- inverse spinel MgGa₂O₄ [Imma], V_Ga center, site 4a at 0 0 0: r²SCAN with HSE06 band edges charge-state transition level (2−/3−) referenced to the VBM 3.02 eV, charge-state transition level (2−/3−) under the CBM 1.53 eV
- 1T-ZrS2 [P-3m1], Ni on Zr's site: DFT-HSE06 (remark: further charges may be stable) charge-state transition level (0/−) referenced to the VBM 0.51 eV, charge-state transition level (0/−) under the CBM 1.20 eV, charge-state transition level (−/2−) referenced to the VBM 0.65 eV, charge-state transition level (−/2−) under the CBM 1.07 eV